DFT results

[optB88-vdW//r2SCAN+rVV10] NH₂/NH-terminated amorphous Si₃N₄ (4.3 NH₂/nm², 4.3 NH/nm²), reaction [C4H11N]* + MoO2Cl2 → [C4H11N]·MoO2Cl2 at a full inhibitor layer of butylamine (bound by BuNH2 → C4H11N*; 1.7 per nm²), lateral cell area: 1.16 nm² (remark: not checked against measurements; its edge-sharing tetrahedra may be unusually reactive; one patch of a glass that a learned potential made; the slab has a lower form): ΔE, separated reactants → adsorbed products = -1.59 eV, overall energy change of reaction from isolated reactants to isolated products = -0.18 eV
[r2SCAN+rVV10] Nb(110) with 0.8 F/nm² on the terrace, etch step *NbF4 + *F → NbF5(g) (the Nb is an adatom, and takes F from the terrace), lateral cell area of 1.23 nm² (remark: not checked against measurements; other bonds change too): reaction energy to the separated products = 4.11 eV, ΔE_rxn before desorption of the products = 0.28 eV, desorption energy (E_des) of the gas-phase product = 3.83 eV
[rev-vdW-DF2] *BCl₃ → *BCl₂ + *Cl over Co(0001) (remark: not checked against measurements): reaction energy for separately adsorbed reactants and products = -0.55 eV
[r2SCAN+rVV10] clean (0001) facet of Ru, reaction Hf(NEtMe)4 → Hf(NEtMe)3* + NEtMe* (Hf(NEtMe)4 = tetrakis(ethylmethylamido)hafnium) at a full inhibitor layer of (dimethylamino)trimethylsilane (bound by SiMe3(NMe2) → SiC5H14N* + ½ H2; 1.9 per nm²), lateral cell area: 1.57 nm² (remark: not checked against measurements; the inhibitors move aside, over an unknown barrier): ΔE, separated reactants → adsorbed products = 0.93 eV